DFT results

polar orthorhombic (Pca21) ZrO2 with In on 6.25% of the cation sites and compensating vacancies on 1.56% of the O sites, (111) film at +2% biaxial strain, one quasi-random Zr30In2O63 cell, uniform polarization reversal through the tetragonal structure by PBEsol (remark: the same calculation in r2SCAN+rVV10 missed its lab check; probably an upper bound; real films switch at far lower fields) → E<sub>c</sub> (intrinsic, max. path slope, forward) 6.3 MV/cm, intrinsic coercive field from max. dE/dP along the path, backward switching 7.4 MV/cm
polar orthorhombic Hf<sub>0.5</sub>Zr<sub>0.5</sub>O<sub>2</sub> (S.G. 29, Pca21), 3.12% O site vacancies, uncompensated, (001) film, -2% biaxial strain, Hf<sub>16</sub>Zr<sub>16</sub>O<sub>62</sub> SQS cell, homogeneous polarization switching via Pbcm with O crossing the cation planes by r2SCAN (remark: the same calculation in r2SCAN+rVV10 missed its lab check; real films switch at far lower fields) → E<sub>c</sub> (intrinsic, max. path slope, forward) 18.6 MV/cm, intrinsic coercive field from max. dE/dP along the path, backward switching 18.4 MV/cm